DFT results

Task: estimate the r²SCAN+D3(BJ) result for P incorporated on the N sublattice (PN) in Hf$_2$CN (space group #141) (1/8 substitution) (remark: doubtful: it includes the strain energy of another functional's geometry).
Answer: ΔE$_{sub}$ 3.29 eV

Task: estimate the r²SCAN+SOC result for Ti incorporated on the Al sublattice (TiAl) in β1-Cu$_3$Al (1/8 substitution) (remark: doubtful).
Answer: ΔE$_{sub}$ 1.05 eV

Q: What does OFR2 give for As substituting for Se (6-fold site) in Sb2SeTe2 (space group P-1) (1 in 6) (remark: doubtful: it includes the strain energy of another functional's geometry)?
A: The ΔE$_{sub}$ is 0.95 eV.

Q: What does DFT-r2SCAN give for Cr incorporated on the Mo sublattice (CrMo) in Sc-Mo-Ni compound ScMoNi$_6$ (space group #25) (1/4 substitution)?
A: The ΔE$_{sub}$ is 0.51 eV.

Q: What does DFT-HSE06 give for As incorporated on the Mg sublattice (AsMg) (4-fold site) in low-pressure magnesium boron nitride (1/18 substitution)?
A: The ΔE$_{sub}$ is 5.38 eV.

Task: estimate the DFT (LDA) result for Cl substituting for S in TiCu3S4 (space group P-43m) (1 in 16) (remark: doubtful: it includes the strain energy of another functional's geometry).
Answer: ΔE$_{sub}$ -0.73 eV

Q: What does r²SCAN+rVV10 give for Nb incorporated on the Mo sublattice (NbMo) in Mo-Rh-Co compound Mo$_2$RhCo (space group #123) (1/16 substitution)?
A: The ΔE$_{sub}$ is -0.44 eV.

Task: estimate the HSE06+D3(BJ) result for P incorporated on the S sublattice (PS) (site 1 of 2) in Pt$_2$SSe$_2$Te (space group #8) (1/6 substitution) (remark: doubtful: it includes the strain energy of another functional's geometry).
Answer: ΔE$_{sub}$ 0.26 eV

Task: estimate the DFT-r2SCAN result for As substituting for Sb in Sc4Ge2Sb (space group I-42d) (1 in 4).
Answer: ΔE$_{sub}$ -0.84 eV

Q: What does SevenNet-0 (machine-learned potential) give for C substituting for N (site 3 of 8) in InGa4Al3N8 (space group Pm) (1 in 16)?
A: The ΔE$_{sub}$ is 3.23 eV.

Q: What does HSE06+D3(BJ) give for Se incorporated on the S sublattice (SeS) (site 2 of 6) in Hf$_5$S$_6$Te$_4$ (space group #156) (1/18 substitution) (remark: doubtful: it includes the strain energy of another functional's geometry)?
A: The ΔE$_{sub}$ is 0.44 eV.

Q: What does DFT-PBEsol give for Ga incorporated on the Sn sublattice (GaSn) in Nb-Ir-Sn compound Nb$_6$IrSn (space group #200) (1/4 substitution)?
A: The ΔE$_{sub}$ is -0.46 eV.

Task: estimate the optB88-vdW result for Al incorporated on the Mn sublattice (AlMn) in manganese ditelluride (space group #63) (1/8 substitution) (remark: doubtful: it includes the strain energy of another functional's geometry).
Answer: ΔE$_{sub}$ 0.03 eV

Q: What does DFT-HSE06 give for Ge substituting for Bi in Ti6PdBi (space group Pm-3) (1 in 4)?
A: The ΔE$_{sub}$ is -1.35 eV.

Q: What does r²SCAN+rVV10 give for Mn incorporated on the Cu sublattice (MnCu) in barium copper oxide (BaCu$_2$O$_2$) (space group #141) (1/12 substitution) (remark: doubtful: it includes the strain energy of another functional's geometry)?
A: The ΔE$_{sub}$ is -0.28 eV.

Task: estimate the DFT-PBEsol result for Cl substituting for Te in CuSbTe (space group P213) (1 in 8).
Answer: ΔE$_{sub}$ -0.08 eV